DFT results

We ran r2SCAN meta-GGA on cubic FeMnNbGe (space group F-43m, cubic) and found that its reflectivity at 450 nm is 51 %, its reflectivity at 550 nm is 47 %, its reflectivity at 633 nm is 51 % and its reflectivity at 650 nm is 52 %.

When trigonal AuNi2Te3 (space group P-3m1, trigonal) is calculated with r2SCAN meta-GGA, the number of 3d electrons per nickel atom in filled states is 8.9, the occupied Ni 3d band centre relative to EF is -1.92 eV, the number of 5d electrons per gold atom in filled states is 9.8, the occupied Au 5d band centre relative to EF is -3.57 eV, the number of 5s electrons per tellurium atom in filled states is 1.9 and the occupied Te 5s band centre relative to EF is -11.57 eV.

When tetragonal AlCo4Ti3 (space group P4/mmm, tetragonal) is calculated with r2SCAN meta-GGA, the saturation magnetisation μ_0M_s is 0.34 T and the spin polarization of the density of states at the Fermi level is 86 %.

We ran r2SCAN meta-GGA on cubic RhNb15 (space group Pm-3m, cubic) and found that its Nb-4d N(EF) per eV per Nb atom is 0.92 and its Rh-4d N(EF) per eV per Rh atom is 0.37.

When hexagonal CoFrBr3 (space group P63/mmc, hexagonal) is calculated with r2SCAN+U+rVV10, the cell volume per atom is 31.4 Å^3/atom.

When tetragonal GaCoMn2C (space group P4/mmm, tetragonal) is calculated with r2SCAN meta-GGA, the L* (CIELAB colour) is 68, the a* (CIELAB colour) is 7, the colour coordinate b* is -1 and the C* (CIELAB color) is 7.

When Tutton's salt K2Fe(SO4)2·6H2O is calculated with r2SCAN+U, the number of 3p electrons per sulfur atom in filled states is 1.2, the barycentre of the filled part of the S 3p band referenced to the valence band edge Ev is -7.60 eV, the number of 2p electrons per oxygen atom in filled states is 5.0 and the barycentre of the filled part of the O 2p band referenced to the valence band edge Ev is -4.97 eV.

We ran r2SCAN meta-GGA on tetragonal Al2Pd3Mg (space group P4/mmm, tetragonal) and found that its calculated electronic band gap is 0.00 eV.

When C14H11Cl3N4O2 (space group P-1) is calculated with r2SCAN+rVV10 shifted to the HSE06 gap, the long-wavelength refractive index is 1.80, the optical dielectric constant is 3.23, the real refractive index (589 nm) is 1.84, the Δn(λ → ∞) is 0.256, the birefringence (λ = 589 nm) is 0.281 and the Abbe no. is 22.

We ran r2SCAN+rVV10 on orthorhombic GaCuP2Cl4 (space group Ccce, orthorhombic) and found that its density of states effective mass of holes is 16 mₑ, its 300 K effective density of valence-band states NV is 1.6e+21 cm^-3 and its energy offset between the first and second valence bands is 0.00 eV.

When tetragonal NbTiHf2N (space group P4/mmm, tetragonal) is calculated with r2SCAN meta-GGA, the Im ε_inter at ħω = 0.5 eV is 47, the Im ε_inter at ħω = 0.75 eV is 48, the Im ε_inter at ħω = 1 eV is 37, the Im ε_inter at ħω = 1.25 eV is 30, the Im ε_inter at ħω = 1.5 eV is 26 and the Im ε_inter at ħω = 2 eV is 20.

We ran r2SCAN meta-GGA on Ba11Os4O24 (space group I41/a) and found that its bulk modulus B0 is 92 GPa.

We ran r2SCAN meta-GGA on hexagonal Ni2Y2Te (space group P-6m2, hexagonal) and found that its magnetic moment per atom is 0.19 Bohr magnetons per atom.

When Rb2IF5 (space group P-1) is calculated with r2SCAN meta-GGA, the average electron effective mass is 5.60 mₑ.

We ran r2SCAN meta-GGA on hexagonal Al3Zr3C5 (space group P63/mmc, hexagonal) and found that its wavelength at the reflectance minimum is 570 nm and its reflectance at the dip is 25 %.

When rhombohedral Sc3O3Se (space group R-3, rhombohedral) is calculated with r2SCAN with spin–orbit coupling, the SOC-induced valence-band spin splitting is 0.00 meV, the k-linear spin-splitting coefficient of the valence band is 0.00 eV Å, the conduction-band spin splitting Δc is 0.00 meV and the conduction-band spin-splitting constant α is 0.00 eV Å.

When monoclinic Mn3Ti (space group Cm, monoclinic) is calculated with r2SCAN meta-GGA, the magnetic moment per atom is 0.00 Bohr magnetons per atom.

When tetragonal Pt2YBa (space group P4/mmm, tetragonal) is calculated with r2SCAN meta-GGA, the average atomic basin volume of barium from Bader analysis is 24.8 Å³, the average atomic basin volume of yttrium from Bader analysis is 14.3 Å³ and the average atomic basin volume of platinum from Bader analysis is 29.2 Å³.

When Cs3Sr2Br2Cl5 (space group I4/mmm) is calculated with r2SCAN+rVV10, the ΔEf is -2.52 eV/atom.

When tetragonal Ag3Pd4Sc (space group I4/mmm, tetragonal) is calculated with r2SCAN meta-GGA, the Im ε_inter at ħω = 3 eV is 16 and the Im ε_inter at ħω = 5 eV is 5.2.

When monoclinic C2H5LiS (space group P21/c, monoclinic) is calculated with r2SCAN+rVV10, the elastic stiffness C11 is 14.0 GPa, the elastic stiffness C12 is 10.5 GPa, the elastic stiffness C13 is 4.8 GPa, the elastic stiffness C22 is 22.9 GPa, the elastic stiffness C23 is 8.3 GPa and the elastic stiffness C33 is 24.3 GPa.

We ran r2SCAN meta-GGA on orthorhombic Mg4Ca (space group Immm, orthorhombic) and found that its reflectivity at 450 nm is 79 %, its reflectivity at 550 nm is 81 %, its reflectivity at 633 nm is 79 % and its reflectivity at 650 nm is 78 %.

When CaY2MgO (space group P4/mmm) is calculated with r2SCAN meta-GGA, the number of 4d electrons per yttrium atom in filled states is 2.2, the occupied Y 4d band centre relative to EF is -1.33 eV, the number of 2p electrons per oxygen atom in filled states is 5.0 and the occupied O 2p band centre relative to EF is -5.75 eV.

When rhombohedral GaInPd6Ba2 (space group R-3, rhombohedral) is calculated with r2SCAN meta-GGA, the modulus of rigidity is 18.1 GPa, the modulus of elasticity in tension is 50.1 GPa, the Poisson's ratio (μ) is 0.39, the density is 8.14 g/cm3, the bulk modulus −V(∂P/∂V) is 73.2 GPa and the universal elastic anisotropy (AU) is 2.7.